MgHgZn3Te5 (space group R3m, rhombohedral) / HSE06 / calculated smallest direct gap 1.319 eV
Ru2RhAl3 (space group P4/mmm, tetragonal) / HSE06 / density of states within about 0.2 eV of the Fermi level 0.357 states/eV per atom